Simulation summary

We ran r2SCAN+rVV10 on a C atom (bonded to H, N and C, and to C of the surface) of intact adsorbed pyridine on clean diamond(100)-(2×1) surface with symmetric dimers (surface coverage 0.99 nm⁻²) and found that its d(C–H) is 1.09 Å, its d(C–N) is 1.45 Å, its d_C-C is 1.57 Å, its d(C_ads–C_surf) is 1.55 Å and its vertical distance above the highest heavy atom of the adsorbate-free surface is 1.5 Å.
We ran r2SCAN+rVV10 on a C atom (bonded to 3 H and C) of intact adsorbed butanal on OH-terminated m-ZrO2(-111) (4.5 bridging OH nm⁻²) (surface coverage 0.75 nm⁻²) (remark: a bond of the surface opens) and found that its d(C–H) is 1.09 Å, its d_C-C is 1.52 Å and its vertical distance above the highest heavy atom of the adsorbate-free surface is 3.9 Å.